GFN1-xTB (tight binding) run on trigonal In4NPAs2 [P3m1], biaxially strained by -1.5% in the (10-10) plane finished: energy relative to the unstrained structure = 2.233 meV atom⁻¹, mean in-plane stress (negative in compression) = -0.908 GPa
rSCAN run on rhombohedral TiSiC2 [R3m], -0.5% axial strain in the [0001] direction finished: energy relative to the unstrained structure = 0.349 meV atom⁻¹, uniaxial stress (+ tensile, − compressive) = -1.764 GPa
PET-OMAD-S (machine-learned potential) run on orthorhombic K2AuBr2Cl2 [Cmmm], biaxially strained by -0.5% in the (001) plane finished: energy relative to the unstrained structure = 0.156 meV atom⁻¹, mean in-plane stress (negative in compression) = -0.166 GPa
PET-OMat-S (machine-learned potential) run on BaHfP2O8 [C2/m], +1.5% uniaxial strain along [001] finished: energy relative to the unstrained structure = 0.863 meV atom⁻¹, uniaxial stress (+ tensile, − compressive) = 1.207 GPa